* fcc Al: rSCAN density of states within about 0.2 eV of the Fermi level 0.358 states/eV per atom, mean Fermi velocity 15.38 10⁵ m/s
* cubic LiNi₂Sn (Fm3̄m): vdW-DF-cx density of states within about 0.2 eV of the Fermi level 0.643 states/eV per atom, mean Fermi velocity 5.104 10⁵ m/s
* cubic BeAu (Pm3̄m): DFT-PBE density of states within about 0.2 eV of the Fermi level 0.238 states/eV per atom, mean Fermi velocity 13.09 10⁵ m/s
* tetragonal Nb₂W₂C₃ (I4/mmm): DFT-PBEsol density of states within about 0.2 eV of the Fermi level 0.505 states/eV per atom, shear modulus (Hill average) 174.6 GPa, Young's modulus (Hill average) 440.1 GPa, elastic constant C11 692.4 GPa, elastic constant C12 131.6 GPa, elastic constant C13 130.1 GPa
* B2 WMo: DFT-PBEsol density of states within about 0.2 eV of the Fermi level 0.535 states/eV per atom, shear modulus (Hill average) 143.0 GPa, Young's modulus (Hill average) 370.9 GPa, elastic constant C11 527.7 GPa, elastic constant C12 192.6 GPa, elastic constant C44 128.6 GPa
* NaCl-type YS, +1.6% biaxial (001) strain at constant perpendicular cell length: rev-vdW-DF2 density of states within about 0.2 eV of the Fermi level 0.462 states/eV per atom, mean Fermi velocity 8.575 10⁵ m/s, energy relative to the unstrained cell 8.769 meV/atom, mean in-plane stress, positive in tension 3.951 GPa
* cubic V₃Sn (Pm3̄n), fixed V₃Ge cell: DFT-PBE density of states within about 0.2 eV of the Fermi level 1.369 states/eV per atom, largest spin moment on one atom 0.000 μB
* BeCuS2 (P-4m2): DFT (LDA) density of states within about 0.2 eV of the Fermi level 0.510 states/eV per atom, mean Fermi velocity 3.247 10⁵ m/s
* ζ′-Au₅Sn: DFT-PBEsol density of states within about 0.2 eV of the Fermi level 0.271 states/eV per atom, Drude plasma energy (mean over directions) 6.266 eV, Drude plasma energy (in the basal plane) 6.582 eV, Drude plasma energy (along c) 5.580 eV, resistivity times mean free path, ρλ (mean over directions) 12.50 10⁻¹⁶ Ω m², resistivity times mean free path, ρλ (in the basal plane) 11.13 10⁻¹⁶ Ω m²
* Ag3OI (Pm-3m): DFT-PBEsol density of states within about 0.2 eV of the Fermi level 0.275 states/eV per atom, shear modulus (Hill average) 3.16 GPa, Young's modulus (Hill average) 9.37 GPa, elastic constant C11 90.89 GPa, elastic constant C12 73.00 GPa, elastic constant C44 1.30 GPa
* antifluorite Mg₂Sn (Fm3̄m): DFT-PBEsol (remark: doubtful) density of states within about 0.2 eV of the Fermi level 0.080 states/eV per atom
* bcc Nb, under an applied pressure of 5 GPa: RPBE density of states within about 0.2 eV of the Fermi level 1.426 states/eV per atom, mean Fermi velocity 5.917 10⁵ m/s
* shandite Ni₃Sn₂S₂, under an applied pressure of 2.5 GPa: DFT-PBE density of states within about 0.2 eV of the Fermi level 0.557 states/eV per atom
* antifluorite Be₂B (Fm3̄m): PBE+D3 density of states within about 0.2 eV of the Fermi level 0.239 states/eV per atom, mean Fermi velocity 9.986 10⁵ m/s
* hexagonal TaAs (P6̄m2): DFT-PBEsol density of states within about 0.2 eV of the Fermi level 0.140 states/eV per atom, Drude plasma energy (mean over directions) 1.845 eV, Drude plasma energy (along c) 2.294 eV, resistivity times mean free path, ρλ (mean over directions) 64.44 10⁻¹⁶ Ω m², resistivity times mean free path, ρλ (in the basal plane) 79.52 10⁻¹⁶ Ω m², resistivity times mean free path, ρλ (along c) 46.73 10⁻¹⁶ Ω m²
* orthorhombic NbWSi₄ (Cmmm): DFT-r2SCAN density of states within about 0.2 eV of the Fermi level 0.239 states/eV per atom, shear modulus (Hill average) 173.5 GPa, Young's modulus (Hill average) 406.4 GPa, Drude plasma energy (mean over directions) 4.304 eV, resistivity times mean free path, ρλ (mean over directions) 17.63 10⁻¹⁶ Ω m², Poisson's ratio (Hill average) 0.171
* hexagonal TaNbC₂ (P6̄m2): DFT-PBE density of states within about 0.2 eV of the Fermi level 0.801 states/eV per atom, mean Fermi velocity 3.580 10⁵ m/s
* hexagonal CdPt (P6̄m2): DFT (LDA) density of states within about 0.2 eV of the Fermi level 0.542 states/eV per atom, mean Fermi velocity 6.796 10⁵ m/s
* tetragonal CuSn₃ (P4/mmm): DFT (LDA) density of states within about 0.2 eV of the Fermi level 0.432 states/eV per atom
* rock-salt LaP (Fm3̄m), uniaxial [001] strain of -0.75%: LDA (VWN) density of states within about 0.2 eV of the Fermi level 0.101 states/eV per atom
* TiWN (P3m1): DFT-PBE density of states within about 0.2 eV of the Fermi level 0.429 states/eV per atom, mean Fermi velocity 5.234 10⁵ m/s
* cubic MgLa (Pm3̄m), fixed MgY cell: DFT-r2SCAN density of states within about 0.2 eV of the Fermi level 0.873 states/eV per atom, mean Fermi velocity 4.414 10⁵ m/s, Drude plasma energy (mean over directions) 4.338 eV, resistivity times mean free path, ρλ (mean over directions) 13.22 10⁻¹⁶ Ω m²
* tetragonal HfNb₂N₃ (I4/mmm), fixed HfZr₂N₃ cell: DFT-PBE density of states within about 0.2 eV of the Fermi level 0.416 states/eV per atom
* trigonal Pd₂AuInSn (P3m1): DFT-r2SCAN density of states within about 0.2 eV of the Fermi level 0.378 states/eV per atom, Drude plasma energy (mean over directions) 6.273 eV, Drude plasma energy (in the basal plane) 6.816 eV, Drude plasma energy (along c) 5.013 eV, resistivity times mean free path, ρλ (mean over directions) 11.18 10⁻¹⁶ Ω m², resistivity times mean free path, ρλ (in the basal plane) 10.13 10⁻¹⁶ Ω m²